Computed values

crystal & symmetry & case & functional & max. atomic spin moment m$_s$ [μB] \\
\hline
K$_2$MnGeF$_6$ & R$\bar{3}$, No. 148 & spins parallel & r²SCAN50 & 4.688 \\